Simulation summary

Al(N(CH3)2)2(MeCp) adsorbed on Al-terminated D023-ZrAl3(110) by detailed balance with unit sticking on rev-vdW-DF2 (remark: this method missed its lab check on binding energies) → log10(kd/s⁻¹) for desorption at 200 °C -10.8, log10(kd/s⁻¹) for desorption at 300 °C -5.2, log10(kd/s⁻¹) for desorption at 400 °C -1.3
α-Al2O3(0001) slab with a fluorinated surface holding 15.3 F per nm², ligand transfer F* + AlCl2(CH3) → Cl* + AlFCl(CH3), which hands Cl to a top Al atom (originally bonded to 3 O and 3 F), 1.37 nm² slab cell by transition-state theory on ωB97M-V//r²SCAN+rVV10 (remark: r2SCAN+rVV10 missed its lab check on barriers; a surface atom is also pulled from its site; the products lie above the transition state) → log10 of the rate per empty site in s⁻¹ for gas-phase reactant at 1 Torr crossing the barrier at 150 °C -12.3, log10 of the rate per empty site in s⁻¹ for gas-phase reactant at 1 Torr crossing the barrier at 250 °C -9.9, log10 of the rate per empty site in s⁻¹ for gas-phase reactant at 1 Torr crossing the barrier at 350 °C -8.2, log10 of the first-order rate constant in s⁻¹ for reaction of the adsorbed reactant at 150 °C -4.7, log10 of the first-order rate constant in s⁻¹ for reaction of the adsorbed reactant at 250 °C -1.5, log10 of the first-order rate constant in s⁻¹ for reaction of the adsorbed reactant at 350 °C 0.6
a-La2O3/a-HfO2 interface with a nearby oxygen vacancy, 4-coordinated site (all Hf) in amorphous HfO2, 3.2 Å away from interface 1 by TASK (remark: one site in one model; the defect moves or rebonds away from this site; not converged with the cell's size; a lower structure may be missing; the same calculation in HSE06 missed its lab check) → (+2/0) charge transition level above the a-La2O3 VBM 3.49 eV
N2H4* dissociation to 2 NH2* on Mo(321) pre-covered with 6.3 I atoms/nm², slab cell with a surface area of 1.11 nm² by rev-vdW-DF2 (remark: this method missed its lab check on clean surfaces' barriers; the barrier may be too high, as the path starts above the reactants' lowest state; any barrier to entering the layer is left out) → transition-state energy referenced to the vapor-phase reactant -0.68 eV
the aqueous cleavage of the Ga-Sb bond of GaCl2(H2O)-SbH2 (a cluster model of GaSb) by water, 3 further explicit waters, in pure water, hydrolysis by LC-ωPBE-D3(BJ)/SMD//B3LYP-D4 (remark: this method missed its lab check; no saddle was found, so a constrained structure stands in for it; includes the metal's uptake of water; the metal may hold too few waters) → relative free energy of TS2 at 25 °C (Ga-Sb cleavage, separated reactants taken as zero) 56.4 kJ mol⁻¹
HCO adsorbate on Ru(0001) with a preadsorbed Me-amd density of 3.1 nm⁻², 1.59 nm² cell, Me-amd: N,N'-dimethylacetamidinate by rev-vdW-DF2 (remark: an adsorbed state may be short-lived) → net Bader charge of the adsorbate -0.57 e, change in surface work function after adsorption -0.11 eV, wavenumber of the stiffest harmonic adsorbate mode 2663 cm^-1
reactant complex of the gas-phase protolysis TaH3Cp2 + HBr → TaH3CpBr + CpH, multiplicity: singlet by ωB97M-V//ωB97X-D3(BJ) (remark: not checked against measurements) → H − H(separated reactants) at 298 K -28.2 kJ mol⁻¹
reaction MoH2Cp2* → MoH2(Cp)* + (Cp)* on Si-terminated tetragonal MoSi2(112) precovered with 19.4 Mo per nm², slab cell with a surface area of 1.65 nm² by harmonic transition-state theory on RPBE//rev-vdW-DF2 (remark: the surface itself rearranges; may be too fast, as any rise to the separated fragments isn't counted; DFT didn't follow the whole path) → log10 of the reactive uptake coefficient per gas-surface collision at T = 300 °C 0.0
S substituting for Si at the (114)[1-10] symmetric tilt grain boundary in C11b WSi2, one solute atom per 0.82 nm² by r2SCAN (remark: not checked against measurements) → surface segregation energy from a substitutional site in bulk WSi2, solute at its most stable site on either fracture surface (negative if bound) -3.25 eV
Cu (No. 225), brittle cleavage along a (100) sheet of Ti solutes occupying Cu lattice sites, 1 Ti per 4 primitive in-plane unit cells (planar density 3.92 × 10¹⁴ cm⁻²), electrically neutral cell, fracture plane between layers initially 1.79 Å apart by PBEsol on rescaled r²SCAN geometries (remark: the same calculation in r2SCAN missed its lab check; may be of another magnetic state) → change in relaxed work of separation per Ti atom (bulk-to-surface segregation energy, negative if embrittling) 0.25 eV, relaxed (W_sep − W_sep,pure)/W_sep,pure 4.3 %
GaP, complex of a vacancy on the Ga sublattice and a N-on-P substitution, charge -2, spin 1/2, about C1 symmetry, nucleus: P with 3 Ga at 2.34 to 2.37 Å, with the most spin by PBEsol on HSE06 geometries (remark: the isotropic part lacks core polarization; in a test radical the isotropic part was over 25% off the all-electron value) → isotropic component of the phosphorus-31 hyperfine tensor 420 MHz, ³¹P anisotropic hyperfine coupling constant b (A∥ = a + 2b) 103 MHz
amorphous Ga-Zn oxide (Ga:Zn = 1:1), O atom (bonded to 1 Ga and 3 Zn; 2.67 Å from the defect) at an O vacancy with one H 2.2 Å away (charge -1; as H on metal; the missing O was bonded to 2 Ga and 2 Zn; the metals nearest to the vacant site are Ga at 1.4 Å, Ga at 1.6 Å, Zn at 2.1 Å, Zn at 2.6 Å and Zn at 2.7 Å) by r2SCAN (remark: such values missed their lab check; a learned potential made the glass; metals trap two of the electrons) → NQCC C_Q for ¹⁷O 2.57 MHz, electric field gradient asymmetry parameter 0.56
isolated Pd adatom on clean β-Si3N4(0001), adsorbed without reacting with the surface by HSE06+D3(BJ)//r²SCAN+rVV10 (remark: the same calculation in r2SCAN+rVV10 missed its lab check; the surface is metastable, as it has a lower form) → atomic binding energy to the surface, referenced to the atom in vacuum (positive if bound) 3.76 eV
P on S's site in free-standing monolayer WS2 (2H) under 2% biaxial tension by HSE06 (remark: such sites, shapes and spins missed their lab check) → total spin magnetisation (q = -1) 0.0 Bohr magnetons, distance from P to the nearest W atom, charge state q = -1 2.45 Å, Bader charge of the P atom in charge state -1 -0.57 e
gaseous Cu(dmap)(OOH), dmap: 1-dimethylamino-2-propoxide by ωB97X-D3(BJ) → permanent electric dipole moment (μ) 4.20 D
B2Zr (No. 191), F_i diffusion, rate-limiting transition state for 3D diffusion, F adjacent to 2 B by r2SCAN (remark: rough, from a coarse k-mesh) → V_rel 13.6 Å3